Computed values

gas-phase ion-pair formation e⁻ + iPrNH2 → (CH3)2CNH2⁺ + H⁻ + e⁻, parent molecule: isopropylamine by B2GP-PLYP-D3(BJ)//ωB97X-D3(BJ) (remark: not checked against measurements) -> minimum energy thermochemically required for the reaction at 0 K 8.45 eV
fragmentation of an isolated CuCl(C2H4) molecule into CuCl⁻ and C2H4 upon electron attachment by CCSD(T)//ωB97X-D3(BJ) (remark: not checked against measurements) -> minimum energy thermochemically required for the reaction at 0 K 0.47 eV